* hexagonal Zr2BiAs (P63/mmc), point defect Cd_Bi, substituted fraction x = 1/8: r²SCAN ΔE_sub 1.84 eV
* tetragonal ZrWO4 (I41/amd), point defect Ta_Zr, substituted fraction x = 1/4: LDA (remark: doubtful: it includes the strain energy of another functional's geometry) ΔE_sub 3.02 eV
* tetragonal Ru2Ir9Co (P4/mmm), point defect Ga_Co, substituted fraction x = 1/4: SevenNet-l3i5 (machine-learned potential) ΔE_sub -0.39 eV
* tetragonal CaMgGe (P4/nmm), point defect Sb_Ge, substituted fraction x = 1/8: r2SCAN+D3(BJ) ΔE_sub -0.17 eV
* orthorhombic PbB4O7 (Pmn21), point defect In_Pb, substituted fraction x = 1/4: HSE ΔE_sub 1.23 eV
* enargite-type Cu3SbS4, point defect Mg_Cu (site 1 of 2), substituted fraction x = 1/12: HSE ΔE_sub -1.25 eV
* Sc4HfRu (P4/mmm), W substituting for Sc (13-fold site), 1 in 16: r2SCAN+SOC (remark: doubtful: it includes the strain energy of another functional's geometry) ΔE_sub 1.98 eV
* monoclinic Cu2HgSnSeTe3 (Cm), point defect Br_Se, substituted fraction x = 1/4: PET-MAD-S 1.6 (machine-learned potential) ΔE_sub 0.14 eV